InWN3 (P21/m, #11) | PBEsol | bulk modulus 93 GPa
SrYAu2Cu2 (P-3m1, #164) | PBEsol | bulk modulus 70 GPa
In2Al2PBi3 (P-4m2, #115) | PET-OMAD-S (machine-learned potential) | bulk modulus 43 GPa
Na2Li2HfO4 (C2/m, #12) | MACE-MPA-0 (machine-learned potential) | bulk modulus 66 GPa
Cs2Ag2HfSeS3 (P1, #1) | PBEsol | bulk modulus 26 GPa
CuAs3O8 (C2/m, #12) | SevenNet-0 (machine-learned potential) (remark: doubtful: the cell is unstable against strain in DFT) | bulk modulus 41 GPa
HfPdAgCd (F-43m, #216) | PBEsol | bulk modulus 142 GPa
BaSeI (Immm, #71) | PET-MAD-S 1.6 (machine-learned potential) | bulk modulus 18 GPa